When a vacancy of Al next to a vacancy of O in θ-Al2O3 in C2/m (charge +2, spin 3/2, on the Al site with 4 O at a mean 1.77 Å and the O site with 3 Al at a mean 1.83 Å, about Cs symmetry, nucleus: Al with 4 O at 1.75 to 1.80 Å, 3.39 Å from the atom with the most spin, mean of 2 alike) is calculated with DD-PBE0 on HSE06 geometries (remark: the ground state is unsure; the isotropic part lacks core polarization), the a<sub>iso</sub>(²⁷Al) is -5.35 MHz and the axial hyperfine coupling constant b of ²⁷Al with A∥ = a + 2b is 0.27 MHz.
We ran r²SCAN on HSE06 geometries on the N self-interstitial paired with interstitial H in AlN (charge -1, spin 1/2, about Cs symmetry, nucleus: Al with 4 N at 1.78 to 1.89 Å, 3.33 Å from the atom with the most spin) (remark: this charge is never the stable one; the isotropic part lacks core polarization) and found that its a<sub>iso</sub>(²⁷Al) is -4.81 MHz and its axial hyperfine coupling constant b of ²⁷Al with A∥ = a + 2b is 1.98 MHz.